- CoGe2 in C2/m: HSE03 theoretical electronic band gap 0.00 eV [experimental value: CoGe2 (phase not stated): band gap = 0 eV (metallic, no gap)]
- Ga4SbAs3 in Cm: HSE06 theoretical electronic band gap 0.52 eV [experimental value: GaAs0.75Sb0.25 (alloy, F-43m): band gap = 1.08 eV (film, 300 K, photoemission)]
- BaLa<sub>2</sub>O<sub>4</sub> in Cmcm, +0.75% uniaxial strain along [100]: HSE06 theoretical electronic band gap 3.87 eV
- AuSbTe in C2/c: HSE06 theoretical electronic band gap 0.78 eV
- Ta<sub>2</sub>NiSi<sub>2</sub> in P4/mbm: HSE06 theoretical electronic band gap 0.00 eV
- Ba<sub>4</sub>Pd<sub>4</sub>Li<sub>3</sub>CdZn<sub>4</sub> in R3m: BEEF-vdW theoretical electronic band gap 0.00 eV
- RbZn2I5 in C2: HSE06 theoretical electronic band gap 4.06 eV
- NaGaBi in C2/m, +3.6% shear strain between [100] and [010]: HSE06 theoretical electronic band gap 0.00 eV